* Ag₂Au₃ (P4/m): r2SCAN volume 17.4 Å3/atom
* Fe₃GaAl₂(103) surface (P4/mmm): r2SCAN work function 4.71 eV
* La3CuO6 (P2/m): the RPA on the bulk modulus (on r2SCAN's orbitals) B_RPA 130.1 GPa
* Ga₂Te₃ (Cc): r2SCAN+rVV10 ρ_calc 5.56 g/cm3, decomposition energy (negative if stable) -4 meV per atom, cohesive energy per atom 3.10 eV/atom; vs observed: Ga2Te3 (F-43m): cohesive energy 3.04 eV per atom (heats of formation); Ga2Te3 (cubic, F-43m): density 5.57 g/cm³ (298 K)
* Ag2GaAlO4 (P-3m1): derived from DFT (r2SCAN) energy gap Eg of the r²SCAN calculation used as input to G₀W₀ 1.49 eV
* K₂MnV₂O₇ (P-42₁m): r2SCAN+U bipolar splitting 0.00 eV
* MgBeTe₂ (I-42d): diffusion Monte Carlo on cohesion (with LDA's fixed nodes) cohesive energy E_coh from diffusion quantum Monte Carlo 3.23 eV/atom
* Fe₃CoGa(11-20) surface (R-3m): r2SCAN work function 4.67 eV
* Cu₄MnSe₄ (I-42m): r2SCAN net spin moment 0.35 μ_B/atom
* CaC2-type BaO₂: diffusion Monte Carlo on cohesion (with LDA's fixed nodes) cohesive energy E_coh from diffusion quantum Monte Carlo 4.51 eV/atom
* Na₂H₂P₂O₇·6H₂O(11-1) surface (C2/c): r2SCAN+rVV10 valence band maximum below the vacuum level 7.43 eV
* Heusler Fe₂VSi(211) surface: r2SCAN work function 4.12 eV
* Mn₂FeSi (F-43m): PBEsol+DMFT at 600 K with a fixed double counting share of the density of states projected onto magnetic ions at the poorer gap edge in dynamical mean-field theory (0 if there is no gap or a wide band sets it) 0.00 %
* CaIrF₆ (R-3): r2SCAN+rVV10 ρ_calc 5.11 g/cm3, decomposition energy (negative if stable) -49 meV per atom, cohesive energy per atom 4.54 eV/atom
* ThRu₂Ge₂ (I4/mmm): r2SCAN bulk modulus K 163 GPa
* Ti₂Fe₄Al₃ (P-3m1): r2SCAN modulus of rigidity 105 GPa, modulus of elasticity in tension 258 GPa
* C₆H₄BO₂Br (C2/c): r2SCAN+rVV10 ΔHf -0.43 eV/atom
* Zn₂Fe₃CrO₈ (R-3m): spin-polarised G0W0 from HSE06 separation between the conduction band edge and the lowest unoccupied d level in G₀W₀ starting from HSE06 0.00 eV
* CuCrZrSe4 (Imma): r2SCAN ρ_calc 5.66 g/cm3, decomposition energy (negative if stable) 9 meV per atom, cohesive energy per atom 4.33 eV/atom
* MgSnN₂ (I-42d): r2SCAN volume 13.9 Å3/atom
* Li3TbTe3 (R-3): r2SCAN+rVV10 bulk modulus K 31 GPa
* CsMgI₃(21-31) surface (P6₃/mmc): r2SCAN+rVV10 specific surface energy 0.22 J m⁻²
* AgZn2InSe4 (I-42m): AFQMC on cohesion (with the RPA's size correction) atomisation energy per atom calculated with AFQMC 3.02 eV/atom, fraction of the cohesive energy due to electron correlation 43 %
* CuFe₂V₃O₁₂ (P-1): r2SCAN+U maximum local moment m_max 3.94 Bohr magnetons, spontaneous magnetization 0.00 T, magnetic energy difference ΔE = E_other − EFM (lowest-energy other order) -6 meV per magnetic atom